According to r2SCAN, a neutral Li vacancy in ordered LiBr₀.₅Cl₀.₅ (P3m1) has a vacancy-induced change in total magnetic moment of 1 Bohr magnetons. At the r²SCAN+rVV10 level, a neutral In vacancy in InAsSe (Pnma) shows a vacancy-induced change in total magnetic moment of 0.00 Bohr magnetons. According to r2SCAN, a neutral Sb vacancy in InPd₄Sb (Pnma) has a vacancy-induced change in total magnetic moment of 0.00 Bohr magnetons. According to r2SCAN, a neutral O vacancy in ilmenite-type calcium stannate has a vacancy-induced change in total magnetic moment of 0.00 Bohr magnetons. At the r2SCAN level, a neutral Si vacancy in Nb₄SiC₃ MAX phase shows a vacancy-induced change in total magnetic moment of 0.00 Bohr magnetons. At the HSE06 level, a neutral Te vacancy in ZnCu₂GeTe₂S₂ (C2) shows a vacancy-induced change in total magnetic moment of 0.00 Bohr magnetons. At the r2SCAN level, a neutral O vacancy in AlTaO₄ (aluminum tantalate) (I4₁md) shows a vacancy-induced change in total magnetic moment of 0.00 Bohr magnetons. According to r2SCAN, a neutral Nb vacancy in layered perovskite strontium pyroniobate (Cmc2₁) has a vacancy-induced change in total magnetic moment of 1 Bohr magnetons. At the r²SCAN+rVV10 level, a neutral Ag vacancy in Ag2CuSbS4 (I-42m) shows a vacancy-induced change in total magnetic moment of 0.00 Bohr magnetons. At the r2SCAN level, a neutral N vacancy in ZnTa₃N (Cmcm) shows a vacancy-induced change in total magnetic moment of 0.00 Bohr magnetons. At the r²SCAN+rVV10 level, a neutral Sc vacancy in Sc₃SbTe₂ (Immm) shows a vacancy-induced change in total magnetic moment of 0.00 Bohr magnetons. At the r2SCAN level, a neutral Cu vacancy in Au₄Cu₃Mg (I4/mmm) shows a vacancy-induced change in total magnetic moment of 0.00 Bohr magnetons. According to r²SCAN+rVV10, a neutral Ge vacancy in LiGe₂Te₃ (C2/m) has a vacancy-induced change in total magnetic moment of 0.00 Bohr magnetons. According to HSE06, a neutral O vacancy in PbSrGeO₄ (P2₁2₁2₁) has a vacancy-induced change in total magnetic moment of 0.00 Bohr magnetons. At the r2SCAN level, a neutral O vacancy in InGa2AlO6 (C2/c) shows a vacancy-induced change in total magnetic moment of 0.00 Bohr magnetons. According to r2SCAN, a neutral Au vacancy in BaAuSb (P63/mmc) has a vacancy-induced change in total magnetic moment of 0.00 Bohr magnetons. According to r2SCAN, a neutral Cu vacancy in Cu₂Tl₂GeTe₄ (Ibam) has a vacancy-induced change in total magnetic moment of 0.00 Bohr magnetons. At the r2SCAN level, a neutral O vacancy in orthorhombic AlTmO₃ (remark: 4f moments left out) shows a vacancy-induced change in total magnetic moment of 0.00 Bohr magnetons. At the r2SCAN level, a neutral N vacancy in Ti2SiN (P63/mmc) shows a vacancy-induced change in total magnetic moment of 0.00 Bohr magnetons. At the r2SCAN level, a neutral Mo vacancy in beta-magnesium molybdate (C2/m) shows a vacancy-induced change in total magnetic moment of 0.00 Bohr magnetons. At the r2SCAN level, a neutral Cu vacancy in GaCu₂BSe₄ (I-4) shows a vacancy-induced change in total magnetic moment of 0.00 Bohr magnetons. According to r2SCAN, a neutral O vacancy in Ba3CoNb2O9 (P-3m1) has a vacancy-induced change in total magnetic moment of 0.16 Bohr magnetons. At the r2SCAN level, a neutral La vacancy in LaRhGe (Pnma) shows a vacancy-induced change in total magnetic moment of 0.00 Bohr magnetons. At the r²SCAN+rVV10 level, a neutral Al vacancy in AlInBaTe₄ (P4/nbm) shows a vacancy-induced change in total magnetic moment of 1 Bohr magnetons.